According to HSE06, the B<sub>Si</sub>–N<sub>O</sub> center in sinoite (N<sub>2</sub>OSi<sub>2</sub>) (charge +1, spin 1/2, about C1 symmetry, nucleus: Si with 1 O at 1.60 Å and 3 N at 1.70 to 1.81 Å, 2.68 Å from the atom with the most spin) has a Voronoi spin population of the atom of 0.018 electrons, a l = 0 projected spin population in the atom's PAW sphere of 0.005 electrons, a N<sub>p</sub>↑ − N<sub>p</sub>↓ in the atom's PAW sphere of 0.011 electrons and an integrated d spin density inside the atomic PAW sphere of 0.002 electrons.

According to HISS, Zn on Hf's site near the interface of amorphous HfO2 on amorphous InGaZnO4 (1.3 Å into the amorphous HfO2 from interface 2, at a site bonded to 6 O) (remark: one site in one model; a metastable level in HSE06; the same calculation in HSE06 missed its lab check) has a Fermi level above the amorphous InGaZnO<sub>4</sub> VBM at which charge states -1 and -2 have equal formation energy of 2.41 eV.

At the rev-vdW-DF2 level, the formation of COOH* and H* from HCOOH* on the Ir(211) slab with Cp preadsorbed at a surface density of 1.6 nm⁻² (slab area 1.82 × 10⁻¹⁴ cm² per cell) (remark: this method missed its lab check on clean surfaces' barriers; the clean surface's cell may differ in width; the clean surface's value is doubtful) shows a coverage-induced shift of the transition-state energy from its clean-surface value, both relative to the gas phase of 0.11 eV.

According to r2SCAN with semicore states, an O atom (bonded to 1 In and 2 Ga at 1.86 to 2.15 Å) in amorphous InGaZnO4 (cooled at 3 K/ps) (defect-free, quenched sample 6) (remark: such values missed their lab check; a learned potential made the glass) has a ¹⁷O quadrupole coupling C_Q (eQV_zz/h) of 4.01 MHz.

At the HISS + one-dimensional multiphonon theory with HSE06 coupling level, Mg<sub>Ti</sub> in anatase O<sub>2</sub>Ti (M<sub>tot</sub> = 2 μ_B at q = +2, M<sub>tot</sub> = 1 μ_B at q = +1) (remark: the same atoms are lower as another defect; other routes probably dominate; such values missed their lab check badly, and real capture can be far faster) shows a direct multiphonon electron capture cross-section at 300 K, charge state +2 of 8.5e-22 cm².

According to HSE06 ΔSCF on r2SCAN+rVV10 geometries, a C atom (in C2H6Al; bonded to 3 H and Al; one of 2 alike) of the adsorbed product of the step O-H* + AlMe3 → O-AlMe2* + CH4 on dehydrated amorphous SiO<sub>2</sub> surface exposing strained silicon atoms and bearing 1.4 free OH groups per square nanometer (θ = 0.69 nm⁻²) (remark: not checked against measurements; one small patch, and a learned potential made the glass; the surface is metastable, as it has a lower form; the product may have lower forms) has a ΔE<sub>B</sub>(C 1s) relative to gaseous Me3Al (reference C bound to 3 H and Al) of -0.78 eV.

At the HSE06 level, Hf replacing Si near the interface of HfO<sub>2</sub> on Si(001) (1.3 Å into the Si from interface 2, the lower (001) face of Si against HfO2, at a site bonded to 4 Si) (remark: one site in one model; shallow levels aren't counted; includes a wider rearrangement of the stack; its depth differs with its charge) shows an equilibrium trap charge state with E<sub>F</sub> at E<sub>v</sub> of Si of 2 e and a stable charge state at the Si CBM of -2 e.

At the r2SCAN level, the As<sub>N</sub>–P<sub>N</sub> center in GaN (C1-symmetric defect with net charge 0) shows an average distance between the defect P atom and 4 neighboring Ga atoms of 2.196 angstrom and a net spin magnetic moment of 0 Bohr magnetons.